Simulation summary

Within DFT (r2SCAN), ordered PbZr0.5Ti0.5O3 (space group #9) is found to have an electron effective mass mn* (density of states) of 3.5 m_0, a Nc at 300 K of 1.6e+20 per cm³, an energy of the next conduction band above the lowest one of 0.00 eV, an effective hole mass of 0.78 m_0, a density of states effective mass of holes of 0.93 m_0 and an effective density of states in the valence band at 300 K of 2.2e+19 per cm³. Li3MnCr2Se6 (space group #12) was studied in DFT (r2SCAN), where its net magnetization equals 0.52 T and its Fermi-level spin polarization equals 100 %. Hf4CuSi4 (space group #12) was studied in DFT (r2SCAN), where its ρλ figure of merit along the worst transport axis equals 24.6 ×10⁻¹⁶ Ω m². SrRh2Ga9 (space group #191) was studied in DFT (r2SCAN), where its lightness (L*) equals 83, its a* coordinate in CIELAB color space equals 2, its CIE 1976 b* coordinate equals -1 and its C*ab equals 2.